DFT results

- In6Ga2TeSe7, neutral Te on the Ga site (TeGa) (next to 1 In, 1 Se and 2 Te) in a sheet, supercell size: 32 atoms, reference: pure elements: HSE06 (remark: doubtful: it includes the strain energy of another functional's geometry) formation energy E_f 2.3 eV
- La4SbAs2Te (space group P2/m), neutral La vacancy (VLa) (next to 3 As, 1 Sb and 2 Te), supercell size: 32 atoms, reference: pure elements: HSE06 (remark: doubtful: it includes the strain energy of another functional's geometry) formation energy E_f 4.1 eV
- NbCo4Pt (space group F-43m), neutral Pt on the Co site (PtCo), supercell size: 24 atoms, reference: pure elements: r²SCAN+rVV10 (remark: doubtful: it includes the strain energy of another functional's geometry) formation energy E_f 0.0 eV
- MgBeZn2O4 (space group I-42m), neutral Be on the Mg site (BeMg), supercell size: 40 atoms, reference: pure elements: rMS-RPBEl (remark: doubtful: it includes the strain energy of another functional's geometry) formation energy E_f 0.2 eV